At the r2SCAN + one-dimensional multiphonon theory with HSE06 coupling level, Au on Ga's site in beta-Ga2O3 (C2/m) (on the Ga site with 6 O neighbours at a mean 2.00 Å, net spin 0 μB at charge 0 and 1 μB at charge -1) (remark: such values missed their lab check badly, and real capture can be far faster) shows a direct multiphonon-emission cross section for conduction-band electron capture at room temperature, q = 0 of 5.9e-17 cm². At the RPBE ΔSCF on r2SCAN+rVV10 geometries level, a C atom (bonded to 3 H and C; one of 3 alike) of intact adsorbed dicobalt hexacarbonyl tert-butylacetylene on bare Ir(111) (coverage 0.63 per nm²) (remark: its lab check passed, but had no case like this; partly dissociated, with a bond stretched by over 18%; at best metastable, as a reacted form is lower) shows an E_B(C 1s) (E_F = 0, calibrated to one experimental line) of 283.49 eV. At the DFT-HSE06 level, a defect pair of an Al substitutional on Si and a B substitutional on Si in sinoite (N2OSi2) (charge -1, spin 1/2, about C1 symmetry, nucleus: N with 3 Si at 1.72 to 1.74 Å, 2.85 Å from the atom with the most spin) shows a ¹⁴N principal hyperfine coupling constant (smallest in magnitude) of 2.47 MHz, an intermediate-magnitude principal value of the ¹⁴N hyperfine tensor of 2.56 MHz, an A(¹⁴N) principal value (largest in magnitude) of 7.28 MHz and a part of the ¹⁴N hyperfine constant a_iso due to core-electron spin polarization of -1.41 MHz. According to LC-ωPBE-D3(BJ)/SMD//B3LYP-D4, Si-C bond rupture in the SiF3-CH2F model cluster by F⁻(aq), representing a pristine or plasma-processed low-k film (microsolvated by 3 extra waters, 1 mol/L etchant, associative route) (remark: this method missed its lab check; no saddle was found, so a constrained structure stands in for it) has a first transition-state free energy referenced to the reactants at infinite separation (silicon–fluorine bond formation, 25 °C) of 33.2 kJ/mol. At the DFT-HSE06 level, a defect pair of a F substitutional on O and an In substitutional on Sn in rutile O2Sn (most favourable atomic arrangement for each defect charge) (remark: not checked against measurements) shows a V_rel (q = 0) of 4.7 Å^3, a rate of change of formation energy with (001) in-plane biaxial tensile strain at charge 0 of -64 meV/% and a strain derivative of the defect formation energy under uniaxial tension along [100], charge state 0 of -13 meV/%. At the r2SCAN+rVV10 level, a surface Pt atom (bonded to 2 H and 9 Pt; 0.1 Å above the adsorbate-free surface's top heavy atom; one of 3 alike) beside reacted trisilylamine (split into H3NSi3 (on Pt) and 6 × H (on Pt)) on bare Pt(111) surface (θ = 0.94 nm⁻²) (remark: other products may be lower) shows a length of the Pt–H bond of 1.72 angstrom, a smallest bond length d(Pt–Pt) of 2.75 angstrom and a longest Pt–Pt bond of 2.91 angstrom. According to ωB97M-V/SMD//B3LYP-D4, the aqueous GeH2(SiH3)-OH + F⁻ reaction (Ge–O cleavage, SiGe cluster model) (microsolvated by 3 extra waters, 1 mol/L etchant, associative route) (remark: this method missed its lab check) has a ΔE_elec of the intermediate (adduct) vs. separated reactants of -25.6 kJ/mol and a relative electronic energy of the product complex (separated reactants set to zero) of 28.6 kJ/mol. At the r2SCAN+rVV10 level, the reaction N-SiH2(NHtBu)* + NH2 → N-SiH2(NH2)* + NHtBu (ligand's substitution by a radical; following N-H* + SiH2(NHtBu)2 → N-SiH2(NHtBu)* + tBuNH2; the grafted Si is bonded to one NH of the surface) on β-Si3N4 (0001) surface with NH2 and NH densities of 6.0 and 6.0 nm⁻², respectively (lateral cell area of 1.50 nm²) (remark: the surface has already gained unpaired spins) shows a zero-point energy correction to the adsorption energy before reaction of 0.11 eV. At the DFT-r2SCAN level, a Zn atom (bonded to 5 O at 2.01 to 2.15 Å) in amorphous In-Ga-Zn oxide (In:Ga:Zn = 1:1:4) (defect-free, quenched sample 5) (remark: such values missed their lab check; a learned potential made the glass) shows a C_Q(⁶⁷Zn) of 18.7 MHz and an EFG asymmetry parameter η of 0.87. At the r2SCAN+rVV10 level, (Li, In)-codoped ZnO in the rocksalt structure (16.7% and 16.7% of cation sites, respectively) (unstressed, disorder represented by a single Zn32Li8In8O48 quasirandom cell) shows an O effective coordination number of 5.9 and an average bond length of O of 2.145 angstrom. At the rev-vdW-DF2 level, Mo(NH2)(HI)I3* → Mo(NH2)I3* + HI* on the Mo/N-terminated β-Mo2N(001) surface (remark: this method missed its lab check; the program warned about an electronic state; only an estimate, as no saddle converged) shows a reaction barrier measured from the adsorbed reactant of 0.21 eV. At the B3LYP-D4/C-PCM level, Si-O bond cleavage in Si(CH2OH)(OH)2-OSiH3 by HF2⁻ in water (cluster model of a low-k film or silane monolayer) (microsolvated by 3 extra waters, 1 mol/L etchant, associative route) (remark: this method missed its lab check) shows a Gibbs free energy rise ΔG (25 °C, between the two barrier-defining points of ωB97M-V) of 54.7 kJ/mol. According to binary-encounter-Bethe (BEB) theory on G0W0 levels//ωB97X-D3(BJ), gaseous FeF2(CO)3 (name: tricarbonyldifluoroiron) (remark: not checked against measurements) has a total electron-impact ionization cross section at 10 eV of 0.0412 Å², a total electron-impact ionization cross section at 12 eV of 0.167 Å², a total electron-impact ionization cross section at 15 eV of 0.871 Å², a total electron-impact ionization cross section at 20 eV of 3.03 Å², a total electron-impact ionization cross section at 30 eV of 7.51 Å² and a total electron-impact ionization cross section at 50 eV of 12.2 Å². At the r2SCAN+rVV10 level, the band of the Ge-H stretch of GeH bonded to three Ge (4 modes per cell) at the reacting site after the step Ge-H* + Hf(NMe2)4 → Ge-Hf(NMe2)3* + HNMe2 on Ge(111), with one H on each top Ge atom (1.2 nm² cell) (remark: the product may have lower forms) shows a lowest harmonic normal-mode frequency within the band of 2007 cm-1 and an ω_harm (highest mode of the band) of 2029 cm-1. At the HSE06 on r2SCAN geometries level, an O atom (bonded to 3 Ga; 2.80 Å from the defect) at an O vacancy (charge 0; the missing O was bonded to 3 Ga; nearest metals Ga at 1.5 Å, Ga at 1.7 Å, Ga at 1.9 Å, Ga at 3.6 Å and Ga at 3.6 Å) in amorphous indium gallium oxide with an atomic In:Ga ratio of 1:5 (remark: such values missed their lab check; a learned potential made the glass) shows a C_Q(¹⁷O) of 5.87 MHz. At the DD-PBE0 level, interstitial H in amorphous In-Si-Zn oxide (In:Si:Zn = 3:1:2) (145-atom sample no. 1, Fermi level at the conduction band minimum, against ½H2) (remark: a learned potential made the glass; not checked against measurements) shows a defect formation energy at the lowest-energy site, q = +1 of -0.64 eV and a ΔE_f(q = -1) at the lowest-energy site, with q = -1 limited to the hydride of 0.48 eV. According to r2SCAN+rVV10 on rescaled r2SCAN geometries, Br in an interstitial position in Mo3Si (Pm-3n) (ground-state site, Br next to 1 Si and 3 Mo, Si displaced from lattice positions, reference Br2(g)) (remark: not checked against measurements; the small cell strains the interstitial, raising its energy) has an energy of solution ΔE_sol (ZPE not included) of 9.98 eV and an energy of solution corrected for zero-point vibrations using r2SCAN frequencies of 10.01 eV. At the r2SCAN on HSE06 geometries level, Au on Si's site in 4H-SiC (P63mc) (4H polytype, charge -2, spin 1/2, on the hexagonal site of Si, about Cs symmetry, nucleus: Si with 4 C at 1.80 to 1.90 Å, 3.12 Å from the atom with the most spin, mean of 2 alike) (remark: the isotropic part lacks core polarization) shows a Fermi-contact hyperfine coupling a for silicon-29 of -10.5 MHz and a silicon-29 dipolar hyperfine coupling constant (A∥ − A_iso)/2 of -0.79 MHz. According to HSE06 on r2SCAN geometries, a Ga atom (bonded to 4 O; 3.53 Å from the defect) at interstitial H (charge +1; as a hydroxyl; nearest metals Ga at 2.4 Å, Zn at 2.6 Å, Ga at 2.7 Å, Ga at 3.3 Å and In at 3.4 Å) in amorphous In-Ga-Zn-O (In:Ga:Zn = 1:2:1) (remark: such values missed their lab check; a learned potential made the glass) has a ⁷¹Ga quadrupole coupling constant (C_Q) of 13.1 MHz. At the ωB97M-V/SMD//B3LYP-D4 level, the aqueous oxidation of the Si-P bond of SiH2(OH)-PH2 (a cluster model of phosphorus-doped silicon) by H2O2 (3 further explicit waters, etchant at 1 mol/L, a second alternative to the lowest path found, multistep oxidation) (remark: this method missed its lab check; probably too high, as this functional overestimates saddles with a long O-O bond) shows a Δ‡G at 25 °C (greatest increase from the reactants or any preceding local minimum) of 126.7 kJ/mol. At the ωB97M-V/SMD//B3LYP-D4 level, the aqueous Y(OH)2(H2O)-OY(OH)2(H2O) + F⁻ reaction (Y–O cleavage, Y2O3 cluster model) (with 3 extra explicit water molecules and 1 M etchant, route where the new group first attaches to the metal) (remark: this method missed its lab check; rough, as its top isn't a saddle; the metal has fewer neighbors than in many solids, so may react far more easily than its film; the metal may hold too few waters; ωB97M-V's barriers on metals are below measured ones; forms with a further bridge, which can be much lower, were left out) shows a gas-phase electronic energy component of the Gibbs free energy of activation at 25 °C of 62.7 kJ/mol, a solvation contribution to the Gibbs free energy of activation (implicit solvent, 25 °C) of -23.6 kJ/mol, a ZPE contribution to ΔG‡ at 25 °C of -5.8 kJ/mol, a thermal enthalpy correction to ΔG‡ (excluding ZPE) at 25 °C of 3.2 kJ/mol and an entropy term (-TΔS) of the free energy barrier at 25 °C of -7.4 kJ/mol. According to DFT-HSE06, Sc on Hf's site next to a vacancy of O in monoclinic HfO2 (P21/c) (charge 0, spin 1/2, on the O site with 3 Hf at a mean 2.08 Å, about C1 symmetry, nucleus: Sc with 6 O at 2.05 to 2.23 Å, part of the defect, 4.1 Å from the atom with the most spin) (remark: not checked against measurements) has an e²qQ/h of ⁴⁵Sc of -29.0 MHz and an EFG asymmetry parameter η of 0.28. At the binary-encounter-Bethe (BEB) theory on G0W0 levels//ωB97X-D3(BJ) level, gaseous RhCp(CO)(PF3) (name: carbonyl(cyclopentadienyl)(trifluorophosphine)rhodium) (remark: not checked against measurements) shows a total electron-impact ionization cross section at the peak of 26.8 Å² and an electron energy at the ionization cross section maximum of 84 eV. At the r2SCAN on r2SCAN+rVV10 geometries level, a surface O atom (bonded to 2 La, and to Ti of the adsorbate; level with the adsorbate-free surface's top heavy atom; one of 2 alike) beside the adsorbed product of the step O-H* + O-Ti(NMe2)3* → (O)2Ti(NMe2)2* + HNMe2 (earlier: Ti(NMe2)4 binds at O-H and loses NMe2 as HNMe2) on (0001) face of hexagonal-phase La2O3 after hydroxylation, with OH at an areal density of 10.0 nm⁻² (θ = 0.83 nm⁻²) (remark: one of several forms of this termination; the surface is metastable, as it has a lower form; the product may have lower forms; a little less sure, as it converged slowly) shows a q_Bader(O) with the core hole (hole charge included) of -0.76 e. At the rev-vdW-DF2 level, the band of the Ge-O stretch of OH bonded to Ge (one mode per cell) at the reacting site after the step H2O(g) → OH* + H* (at neighbouring atoms of two dimers in one row (bare Ge and bare Ge)) on clean Si(001)-2×1 (2.4 nm² cell) (remark: the product may have lower forms) shows a harmonic vibrational wavenumber ν̃ of 602 cm-1. According to rev-vdW-DF2, the reaction Zr(N(CH3)2)3(Cp)* → Zr(cyclo[CCHCHCHCH])(N(CH3)2)3* + H* on Si-terminated ZrSi2(021) (axes c < a < b) (remark: this method missed its lab check) has a reaction barrier measured from the adsorbed reactant of 0.52 eV and a saddle-point energy with respect to the gaseous reactant of -0.85 eV. At the rev-vdW-DF2//r2SCAN+rVV10 level, the etch step *Ta + *OH + HBr(g) → *Ta-Br + H2O(g) (HBr turning OH into H2O) on amorphous Ta2O5 with 4.7 OH per nm² (at a site with one Ta that starts bonded to O at 1.86, O at 1.90, O at 1.93, O at 1.97, O at 2.16 and O at 2.17 Å, 1.27 nm² cell) (remark: not checked against measurements; a barrierless path may exist; a better way to the gas may need less; a higher saddle may lie on the way; one patch of a glass that a learned potential made; the saddle covers only a later part of the step; the surface is metastable, as it has a lower form) shows a largest forward energy span between any two states of the reaction profile, including desorption of 0.48 eV. At the optB88-vdW//rev-vdW-DF2 level, the reaction chd* → cyclo[CH2CHCHCHCHCH]* + H* on Rh(111) precovered with 1.9 (MeCp) per nm² (1.57 nm² cell, chd: 1,3-cyclohexadiene) (remark: the same calculation in rev-vdW-DF2 missed its lab check on clean surfaces' barriers; the saddle is mainly another motion than the bond's breaking; the clean surface's cell may differ in width; the clean surface's value is doubtful) shows a difference in gas-referenced transition-state energy between the covered and clean surfaces (covered − clean) of 0.28 eV. According to HSE06-D3(BJ)//r2SCAN+rVV10, the reaction Zn(HCOO)* + F* → ZnF(HCOO)(g) at the added Zn atom (originally bonded to 5 F) on (110) surface of ZnF2 with one extra ZnF2 unit (A = 1.65 nm² per surface cell) (remark: not checked against measurements) has an energy to desorb the etch product of 2.60 eV. At the DFT (LDA) level, the 8-formula-unit perovskite BaTiO3 cell containing 1 Mg in place of Ti and 1 vacant O site (lowest-energy config. found, stress = 0, SG Cm, pseudocubic a ≤ b ≤ c) (remark: not checked against measurements; the cell is polar, so this may be a frozen ferroelectric's response; includes local shifts around the defects) shows a polarization estimated from nominal ionic charges of 8.2 μC cm⁻². At the PBEsol on r2SCAN geometries level, Zn on W's site in amorphous Ta40W35Si25 (mean over sites) (remark: not checked against measurements; a learned potential made the glass; only 1 site gave a value; sites were chosen for an easy hop of the host's atom) shows a dopant–vacancy pair binding energy, adjacent W vacancy, positive if attractive of 0.22 eV, a migration barrier into a neighboring W vacancy of 1.93 eV and a vacancy-mechanism activation energy referenced to W self-diffusion, ΔE_m − E_b with E_b positive for attraction of -1.02 eV. According to HISS, a Ga vacancy with 2 added H near the amorphous Al2O3/amorphous InGaZnO4 interface (in the amorphous InGaZnO4, 2.2 Å away from interface 1) (remark: one site in one model; a metastable level in HSE06; includes a wider rearrangement of the stack; the same calculation in HSE06 missed its lab check) has a thermodynamic charge-state transition energy (+3/+2) measured from the valence band top of amorphous InGaZnO4 of 1.69 eV and a thermodynamic charge-state transition energy (+2/+1) measured from the valence band top of amorphous InGaZnO4 of 1.24 eV.